According to vdW-DF-C09, cubic KLaZrNbO<sub>6</sub> (space group F-43m, no. 216) (P = 5 GPa) has an average volume per atom of 13.1 A^3/atom. According to PBE, orthorhombic ordered Hf<sub>0.25</sub>Zr<sub>0.75</sub>O<sub>2</sub> (space group Pmm2, no. 25) has an average volume per atom of 21.4 A^3/atom.